## IrCo2Cr (space group Cmcm, No. 63)
DFT-r2SCAN results
heat of formation: -0.05 eV/atom

## ZrBiS2 (space group C2/c, No. 15)
DFT-r2SCAN results
heat of formation: -1.23 eV/atom

## Au2Pd3Sc4 (space group C2/m, No. 12)
DFT-r2SCAN results
heat of formation: -0.82 eV/atom

## Sr2AgNpS5 (space group Cmc21)
DFT-r2SCAN results
heat of formation: -1.70 eV/atom

## RhCr3N (space group Pm-3m, No. 221)
DFT-r2SCAN results
heat of formation: -0.34 eV/atom

## ZnPt2Fe (space group P4/mmm, No. 123)
DFT-r2SCAN results
heat of formation: -0.48 eV/atom

## Sr7Sb3O2 (space group I4/mmm, No. 139)
r²SCAN+rVV10 results
heat of formation: -1.81 eV/atom

## K4NaPu3O12 (space group Im-3m)
DFT-r2SCAN results
heat of formation: -2.50 eV/atom

## Zr6ZnO (space group P-1)
DFT-r2SCAN results
heat of formation: -0.76 eV/atom

## Pd4Ti3As4 (space group I-42m, No. 121)
DFT-r2SCAN results
heat of formation: -0.67 eV/atom

## Pt6Zn5Al (space group Immm)
DFT-r2SCAN results
heat of formation: -0.72 eV/atom

## TiCr6Mn2 (space group C2/m)
DFT-r2SCAN results
heat of formation: 0.02 eV/atom

## LiAsF6 (space group R-3)
DFT-r2SCAN results
heat of formation: -2.59 eV/atom

## In3Rh2NiZr2Hf (space group Amm2, No. 38)
DFT-r2SCAN results
heat of formation: -0.66 eV/atom

## SnRu6Sc5 (space group Cmmm, No. 65)
DFT-r2SCAN results
heat of formation: -0.55 eV/atom

## CH5N7O3 (space group C2/c, No. 15)
r²SCAN+rVV10 results
heat of formation: -0.14 eV/atom